{"compound": "cyclo[C(CHCH)CCCHCH](ads) → CHCHCCHCHCC(ads) on the Al-terminated (100) surface of NiAl", "method": "optB88-vdW//rev-vdW-DF2", "remark": "not checked against measurements", "ΔE of reaction with adsorbates at infinite separation [eV]": 0.40}
{"compound": "otherwise H-covered GaN(0001)", "system": "reaction NH3(g) + C2H5* → NH2* + C2H6(g) (exchange with a surface group; the molecule's H atom bonds to the surface group's C atom, and the rest of the molecule stays on the surface) at a surface Ga atom, H on three top atoms in four, a neighbouring Ga bears H, 1.05 nm² cell", "method": "ωB97M-V//r2SCAN+rVV10", "remark": "not checked against measurements", "reaction energy excluding product desorption (separated reactants to adsorbed products) [eV]": -0.68, "desorption energy of the gaseous product [eV]": 0.11}
{"compound": "Ta(110) clean surface", "system": "reaction WF5* → WF4* + F* (further dissociation; following WF6 → WF5* + F*; the grafted W is bonded to four Ta of the surface), 1.23 nm² supercell", "method": "rev-vdW-DF2//r2SCAN+rVV10", "remark": "not checked against measurements; its electronic state is in doubt; the starting surface has a lower form", "energy of reaction [eV]": -0.99, "reaction energy to the product, at the best site found [eV]": -1.11}
{"compound": "the reaction HCl* + O* → OH* + Cl* on Al/Cu-terminated θ-CuAl2(101)", "method": "RPBE//rev-vdW-DF2", "remark": "not checked against measurements", "ΔE of reaction with adsorbates at infinite separation [eV]": -1.07}
{"compound": "SiO₂ (amorphous, Si:OH = 6:1, model formula Si₃₆O₇₅H₆)", "system": "reaction Si-OH + HBr → Si-Br + H2O of one molecule with one Si-OH bond, one site selected for low TS energy, d(Si–O) = 1.61 Å, ∠Si–O–H = 125°, attacked Si with 4 O neighbors, leaving O with 1 H and 1 Si", "method": "PBE0-D3(BJ) on r2SCAN+rVV10 geometries", "remark": "the same calculation in r2SCAN+rVV10 missed its lab check on reaction energies; the glass is a bond-switching model", "reaction energy (relative to the gas-phase molecule and pristine glass, by-product in the gas phase, negative if exothermic) [eV]": 0.45}
{"compound": "the reaction SiICH3* → CH3* + SiI* on Si-terminated Mo5Si3(110)", "method": "rev-vdW-DF2", "remark": "not checked against measurements", "ΔE of reaction with adsorbates at infinite separation [eV]": 0.27}
{"compound": "clean (001)-oriented slab of monoclinic ZrO₂", "system": "etch step SF4(g) → 2 F (each on 2 Zr) + SF2 (on 1 O), with the surface's Zr-O parted (SF4 breaking its S-F bond), 1.07 nm² supercell", "method": "rev-vdW-DF2//r2SCAN+rVV10", "remark": "not checked against measurements; the surface is metastable, as it has a lower form", "reaction energy from the separated reactants to the product [eV]": -4.64}
{"compound": "reaction Cu(acac)* → Cu(CH3C(O)CHC(CH2)O)* + H* on Al/Cu-terminated η2-CuAl(001) (axes b < c < a)", "system": "acac: acetylacetonate", "method": "optB88-vdW//rev-vdW-DF2", "remark": "this method puts whole depositions too far uphill", "ΔE of reaction with adsorbates at infinite separation [eV]": -0.27}
{"compound": "the reaction C2H2* → CHC* + H* on Al-terminated D023-ZrAl3(110)", "method": "r2SCAN+rVV10//rev-vdW-DF2", "remark": "not checked against measurements", "ΔE of reaction with adsorbates at infinite separation [eV]": 0.99}
{"compound": "step in which surface-bound Al(N(CH₃)₂)3 and RuCl₂(CO)₃ react to leave Al(N(CH₃)₂)3Cl and RuCl(CO)₃ bound to the (110) face of RuAl terminated by aluminum and ruthenium", "method": "optB88-vdW//rev-vdW-DF2", "remark": "this method puts whole depositions too far uphill", "ΔE of reaction with adsorbates at infinite separation [eV]": -0.47}
{"compound": "Si₃H₈* → SiH₃SiH₂* + SiH₃* on Ni-precovered, Si-terminated NiSi₂(111) (15.6 Ni/nm²)", "system": "supercell area of 1.15 nm²", "method": "RPBE//rev-vdW-DF2", "remark": "not checked against measurements; an adsorbate has partly split; it may split as it lands", "ΔE of reaction with adsorbates at infinite separation [eV]": -1.04}
{"compound": "the reaction N2H4* → 2 NH2* on Ru(0001) precovered with 5.9 C2H5 per nm²", "system": "1.02 nm² cell", "method": "RPBE//rev-vdW-DF2", "remark": "not checked against measurements", "ΔE of reaction with adsorbates at infinite separation [eV]": -1.21}
{"compound": "otherwise hydrogen-terminated Si(001) 2x1 surface", "system": "reaction SnH2* → Sn* + H2(g) (elimination from an adsorbed fragment; the group's H leaves with one of its own H atoms) bridging the two atoms of one dimer (Si and Si), 2.36 nm² supercell", "method": "HSE06-D3(BJ)//r2SCAN+rVV10", "remark": "not checked against measurements", "reaction energy including product desorption [eV]": 0.34}
{"compound": "(0001) surface of β-Si₃N₄ terminated by OH (6.0 nm⁻²) and NH (6.0 nm⁻²)", "system": "etch step (*N)2SiF2 + HF(g) → (*N)SiF3 + *NH (HF breaking the Si-N back bond; once the site has reacted with 1 HF; the site also has a dative bond to *NH2), cell area 1.50 nm²", "method": "rev-vdW-DF2//r2SCAN+rVV10", "remark": "not checked against measurements; other bonds change too; the surface is metastable, as it has a lower form", "E(product) − E(separated reactants) at the best site found [eV]": -1.61}
{"compound": "F-transfer step from adsorbed PF₂ to the Pt(111) surface, PF₂* → PF* + F*", "method": "RPBE//rev-vdW-DF2", "remark": "not checked against measurements", "ΔE of reaction with adsorbates at infinite separation [eV]": 1.02}
{"compound": "the reaction cyclo[C(CHC)CCHCHCH]* → cyclo[C(CH)CCHCHCH]* + C* on Al-terminated Ni2Al3(10-11)", "method": "r2SCAN+rVV10//rev-vdW-DF2", "remark": "not checked against measurements", "ΔE of reaction with adsorbates at infinite separation [eV]": -0.24}
{"compound": "pristine α-Al₂O₃(0001)", "system": "ligand transfer O* + BF3 → O-BF2* + F*, which hands F to a top Al atom (originally bonded to 3 O), 1.37 nm² supercell", "method": "HSE06-D3(BJ)//r2SCAN+rVV10", "remark": "not checked against measurements; other bonds change too", "reaction energy from the separated reactants to the product [eV]": -2.36}
{"compound": "SiHOC(CH₃)(CHC(CH₃)(O))* → acac* + SiH* on Co/Si-terminated CoSi₂(110)", "system": "acac: acetylacetonate", "method": "RPBE//rev-vdW-DF2", "remark": "not checked against measurements", "ΔE of reaction with adsorbates at infinite separation [eV]": -0.55}
{"compound": "otherwise clean Ge(001)-2×1", "system": "reaction NH2* → NH* + H* (decomposition of an adsorbed fragment; the group's H moves to a surface Ge atom that is two bonds from its site, and its N atom bonds to a surface Ge atom that is bonded to its site) at neighbouring atoms of two dimers in one row (Ge-NH2 and Ge-H), 2.56 nm² cell", "method": "rev-vdW-DF2//r2SCAN+rVV10", "remark": "not checked against measurements", "reaction energy to the product, at the best site found [eV]": 0.32}
{"compound": "adsorbate-free InP(110)", "system": "etch step (*P)2(*PBr)InBr → the surface without it + InBr(g) (InBr leaving; once the site has reacted with 1 Br2), 1.47 nm² supercell", "method": "HSE06-D3(BJ)//r2SCAN+rVV10", "remark": "not checked against measurements", "ΔE to the separated products [eV]": 3.15}
{"compound": "the reaction cyclo[CH2CH2CH2CHCHCH]* → chd* + H* on Si/Ti-terminated C54-TiSi2(131) (axes a < b < c)", "system": "chd: 1,3-cyclohexadiene", "method": "rev-vdW-DF2", "remark": "not checked against measurements", "ΔE of reaction with adsorbates at infinite separation [eV]": 0.09}
{"compound": "*SiH₃CH₃ → *CH₃ + *SiH₃ on NiSi(111) (Ni/Si-terminated, Si precoverage 2.6 nm⁻²)", "system": "supercell area of 1.16 nm²", "method": "r2SCAN+rVV10//rev-vdW-DF2", "remark": "not checked against measurements", "ΔE of reaction with adsorbates at infinite separation [eV]": -0.94}
{"compound": "amorphous-phase Zn₂SiO₄", "system": "reaction Si-O + HCl → Si-Cl + H-O of one molecule with one Si-O bond, local environment of one typical 1.61 Å bond: 4 O around the attacked Si, 1 Si and 2 Zn around the leaving O, whose remaining bonds make 108° and 143° with that bond", "method": "PBE0-D3(BJ) on r2SCAN+rVV10 geometries", "remark": "the same calculation in r2SCAN+rVV10 missed its lab check on reaction energies; a learned potential made the glass; other bonds change too; the search is unsure in glasses with a metal; the molecule falls apart with no barrier; the attacked bond doesn't fully break; includes a lasting rearrangement of the glass", "reaction energy relative to the gas-phase molecule and the pristine glass (negative = exothermic) [eV]": 0.88}
{"compound": "the reaction HCOOH* → COOH* + H* on Mo(110) precovered with 2.3 acac per nm²", "system": "1.75 nm² cell, acac: acetylacetonate", "method": "rev-vdW-DF2", "remark": "not checked against measurements; the layer has a lower arrangement that the search missed", "ΔE of reaction with adsorbates at infinite separation [eV]": -0.51}